Calculated properties

BiIn2SbTe6 (Cm), neutral Cu interstitial, 30-atom cell, from the pure elements
functional: HSE06+D3(BJ)
remark: doubtful: it includes the strain energy of another functional's geometry
defect formation enthalpy ΔH_f: 0.36 eV